| Formula | Symmetry | Method | Remark | ΔE_mix vs. I4/mmm V3Ag2 and I4/mmm Hf3Ag2 [meV atom⁻¹] |
|---|---|---|---|---|
| Ag2V2Hf | Cmcm, no. 63 | HSE06 | doubtful: the cell and its end members may not have kept one structure | 12.23 |
| Ag4VHf5 | Cmmm, no. 65 | PBEsol | doubtful: the cell and its end members may not have kept one structure | 22.43 |